First-principles data

- LaZrN₂ [R3̄m, #166]: HSE06 hybrid DFT DOS within ~0.4 eV of EF 0.232 states/eV per atom
- antipolar orthorhombic hafnium oxide, (010) surface plane, 15.0 Å thick: r2SCAN meta-GGA surface formation energy 2.07 J/m^2
- CsFeGaF₆ [P312, #149], (112̄0) surface plane, 5.4 Å thick: r2SCAN meta-GGA (remark: doubtful: the result may have an error that comes from the set-up or the analysis) maximum site-projected spin moment 3.383 Bohr magnetons
- MgLaCuGa [F4̄3m, #216], Ga_Mg (q = 0), periodic cell with 32 atoms: DFT-LDA DOS within ~0.4 eV of EF 0.425 states/eV per atom
- Mg2CdZnO4 [P3m1], (11-20) surface, 8.3 Å film: DFT (PBEsol) VBM depth below vacuum 5.62 eV
- RbKSrCr2O8 [R3m]: r2SCAN meta-GGA (remark: doubtful) hole effective mass mh* harmonically averaged over directions 2.782 mₑ
- Ti2VC2 [C2/m], neutral V-on-Ti antisite (4-fold site), 30-atom cell: HSEsol DOS within ~0.4 eV of EF 0.400 states/eV per atom
- ZrTiAs₂ [P3̄m1, #164], (112̄0) surface plane, 7.4 Å thick: SG4 E_vac − EF 4.06 eV